First-principles data

Task: estimate the TASK result for a silicon vacancy near the interface between SiO2 and Si0.75Ge0.25(110) strained to the Si lattice (8.5 Å into the Si0.75Ge0.25 from interface 2, at a site bonded to 1 Ge + 3 Si) (remark: one site in one model; shallow levels aren't counted; a nearby site is lower; a lower state of another sort isn't counted).
Answer: energetically favoured charge state with E_F at the top of the Si0.75Ge0.25 valence band 0.00 e and most stable defect charge when the Fermi energy is at the bottom of the Si0.75Ge0.25 conduction band -2 e